Computed values

Q: What does PET-MAD-S 1.6 (machine-learned potential) give for Lu2AsTe (R-3m, No. 166)?
A: The softest optical mode frequency at q = 0 (negative if unstable) is 92.27 cm-1.

Q: What does DFT-PBEsol give for ordered Sc0.4In0.4Al0.2N (R-3m, No. 166) (P = 3 GPa)?
A: The softest optical mode frequency at q = 0 (negative if unstable) is 97.07 cm-1, the Tr(κ_L)/3 at room temperature is 9.674 W/mK, the 300 K lattice thermal conductivity (LTC) transverse to the c axis is 10.95 W/mK, the lattice thermal conductivity κ_L along c at room temperature is 7.120 W/mK and the lattice thermal conductivity (κ_xx + κ_yy + κ_zz)/3 at room temperature with one isotope per element is 9.683 W/mK.